At the r2SCAN+D4 level, SiSBr2 (space group P21/c) shows a net magnetic moment μ of 0.00 μB/atom.